In₈Mg₄Ba [C2/m, No. 12], neutral hydrogen at an interstitial site, 26-atom supercell, elemental reference states
functional: PET-MAD-S 1.6 (machine-learned potential)
defect formation energy: 0.39 eV